DFT results

When CH$_{3}$CHO_ads on rhodium (111) is calculated with rev-vdW-DF2 (remark: some starts fell apart, so it may be short-lived), the nearest surface Rh distance from adsorbate C is 2.09 Å, the nearest surface Rh distance from adsorbate O is 2.13 Å, the maximum C-H bond length within the adsorbate is 1.11 Å, the C–C bond length in the adsorbate is 1.51 Å and the internal C-O bond length of the adsorbate is 1.39 Å.